Formula	Symmetry	Case	Functional	Remark	Result
Ti₂Cu₃Al	P6₃/mmc	neutral Ti vacancy, calculated in a cell of 36 atoms	DFT-r2SCAN	-	average nearest-neighbor outward relaxation at the defect site -0.001 Å; displacement d_max of the most displaced host atom 0.085 Å
YCo₄Ni₈	C2/m	neutral Y on the Co site, supercell size: 26 atoms, reference: pure elements	PET-OMat-S (machine-learned potential)	-	E_form 1.6 eV
Rb2SeBr4	I4/mmm	I substituting for Br, 1 in 16	r2SCAN+D3(BJ)-ATM	-	ΔE_sub 0.4 eV
RuRh8	-	(100) film, about 8 Å thick ({110} on the underlying cubic axes)	DFT-PBEsol	-	length of lattice vector a 3.775 Å; b-axis length 8.017 Å; average nearest-neighbor distance 2.561 Å; out-of-plane distance between the outermost atoms 6.453 Å
Au₅Zn₂Ga₂	-	(001)-cut slab, ca. 10 Å thick, in the ordered crystal's own setting, outermost Au sites occupied by Cu	BEEF-vdW	-	WF 4.4 eV
IrRh₂NiAl₄	Amm2	-	DFT-PBEsol	-	density of states N(E) averaged over approximately EF ± 0.4 eV 0.420 states/eV per atom
AlB2-type ScB2	P6/mmm	K substituting for Sc, 1 in 8	PET-OMAD-S (machine-learned potential)	-	ΔE_sub 7.1 eV
Sc2ZrIr9	P4/mmm	neutral Ir vacancy (site 3 of 4), 24-atom cell, from the pure elements	DFT-r2SCAN	-	E_form 2.4 eV
BPSe₄	P222	-	r2SCAN+D3(BJ)	doubtful: it relaxed to a cell whose proportions differ from the given one's by over 8%	calculated largest eigenvalue gap in the neighborhood of the Fermi level 1.609 eV; calculated highest occupied to lowest unoccupied eigenvalue gap 1.609 eV
Ga₃Al₂N₂P₃	I4̄m2	-	DFT-r2SCAN	-	length of lattice vector a 3.588 Å; lattice parameter c 24.94 Å; mass per unit volume 3.973 g/cc; average nearest-neighbor distance 2.134 Å; shortest nearest-neighbor distance 2.007 Å
Ba₂CaO₃	Immm	-	MACE-MPA-0 (machine-learned potential)	-	bulk elastic modulus 72 GPa
VHf3NbC5	-	(010) film, about 9 Å thick (on the ordered crystal's own axes), with Ti for the outermost Nb	HISS	-	density of states N(E) averaged over approximately EF ± 0.2 eV 0.195 states/eV per atom